Calculated properties

Calculations on an O atom (bonded to 1 In, 2 Ga and 1 Zn; 2.69 Å from the defect) at interstitial H (charge -1; as H on metal; nearest metals Ga at 1.6 Å, Ga at 2.5 Å, In at 2.7 Å, Ga at 2.9 Å and Ga at 3.4 Å) in In-Ga-Zn oxide (amorphous, 1:4:1 metal atomic ratio) with LAK on r2SCAN geometries (remark: such values missed their lab check; a learned potential made the glass; usually not the lowest form at this charge) yield a quadrupole coupling C_Q of ¹⁷O of 4.92 MHz.
With r2SCAN, we obtain for an In atom (neighbours O at 2.06, 2.13, 2.20, 2.26, 2.30 and 2.32 Å; nearest metal Ga at 3.06 Å) in amorphous InGaZnO4 of low density (5.24 g/cm³) (defect-free, quenched sample 3) (remark: not checked against measurements; a learned potential made the glass) an initial-state In 1s binding-energy shift (relative to its element's mean in the defect-free film) of -0.54 eV.